## bare Cu(111) slab, surface Cu atom (bonded to 9 Cu, and to I of the adsorbate; level with the adsorbate-free surface's top heavy atom; one of 3 alike) beside adsorbed atomic I, surface coverage 1.14 nm⁻²
PBEsol ΔSCF on r2SCAN+rVV10 geometries results
remark: its lab check passed, but had no case like this
core-level Cu 2p3/2 binding energy (from the Fermi level, calibrated to one measured line): 932.70 eV
core-level Cu 2p3/2 binding-energy shift (relative to the substrate's own line): -0.11 eV